formula; system; functional; remark; shortest Zn–O bond length [Å]; max. Zn-O bond distance [Å]; Zn–N bond length to the adsorbate [Å]
bare amorphous InGaZnO4; "surface Zn atom (bonded to 3 O, and to N of the adsorbate; 1.7 Å below the adsorbate-free surface's top heavy atom) beside intact adsorbed aniline, coverage 0.86 per nm²"; r2SCAN+rVV10; one small patch, and a learned potential made the glass; 1.90; 2.02; 2.08